DFT results

The (010) surface of Ti4FeNi (space group Cmmm) (14.3 Å film) was studied in hybrid DFT (HSE06) (remark: doubtful: it includes the strain energy of another functional's geometry), where its surface formation energy equals 1.61 J/m^2. Within hybrid DFT (HSE06), a (101)-oriented surface of Zr2Ni2Ag (space group No. 127) (8.9 Å thick film) (remark: doubtful: it includes the strain energy of another functional's geometry) is found to have a surface formation energy of 1.95 J/m^2. A (001)-oriented surface of PtPd8Sn2 (space group No. 71) (5.9 Å thick film) was studied in MACE-MPA-0 (machine-learned potential), where its surface formation energy equals 1.27 J/m^2. A (10-10)-oriented surface of La2Cu6P3 (space group No. 189) (12.4 Å thick film) was studied in hybrid DFT (HSE06) (remark: doubtful: it includes the strain energy of another functional's geometry), where its surface formation energy equals 0.93 J/m^2. A (100)-oriented surface of Ta4In (space group No. 12) (13.5 Å thick film) was studied in DFT (r2SCAN), where its surface formation energy equals 3.45 J/m^2. A (001)-oriented surface of Ag5In4 (space group No. 2) (8.8 Å thick film) was studied in DFT (PBEsol), where its surface formation energy equals 0.80 J/m^2. Within DFT (PBEsol), a (101)-oriented surface of BaCaAsF (space group No. 129) (8.4 Å thick film) (remark: doubtful: the cells may differ in a second way, such as a distortion that only some of them made, so their differences needn't come from the stated change) is found to have a surface formation energy of 0.43 J/m^2. A (001)-oriented surface of rock-salt YSb (12.2 Å thick film) was studied in r²SCAN+rVV10, where its surface formation energy equals 0.73 J/m^2. Within DFT (r2SCAN), a (110)-oriented surface of MgYPd2 (space group No. 123) (7.1 Å thick film) is found to have a surface formation energy of 1.07 J/m^2. The (100) surface of Sr2HfS4 (space group Pbam) (7.3 Å film) was studied in optPBE-vdW (remark: doubtful: it includes the strain energy of another functional's geometry), where its surface formation energy equals 0.98 J/m^2. A (110)-oriented surface of Rh5Cu (space group No. 123) (7.6 Å thick film) was studied in SOGGA (remark: doubtful: it includes the strain energy of another functional's geometry), where its surface formation energy equals 2.86 J/m^2. Within PET-OMat-S (machine-learned potential), a (110)-oriented surface of HfTa4Nb5 (space group No. 123) (9.3 Å thick film) is found to have a surface formation energy of 1.94 J/m^2. The (001) surface of CaNiGa2 (space group Cmcm) (10.3 Å film) was studied in hybrid DFT (HSE06) (remark: doubtful: it includes the strain energy of another functional's geometry), where its surface formation energy equals 1.24 J/m^2. Within DFT (r2SCAN), a (110)-oriented surface of Zr4MnRh3 (space group No. 123) (9.1 Å thick film) is found to have a surface formation energy of 1.75 J/m^2. A (001)-oriented surface of NbAu2 (space group No. 63) (4.8 Å thick film) was studied in r²SCAN+SOC (remark: doubtful: it includes the strain energy of another functional's geometry), where its surface formation energy equals 1.09 J/m^2. A (100)-oriented surface of Zn3Se2Te (space group No. 119) (8.2 Å thick film) was studied in N12 (remark: doubtful: it includes the strain energy of another functional's geometry), where its surface formation energy equals 0.24 J/m^2.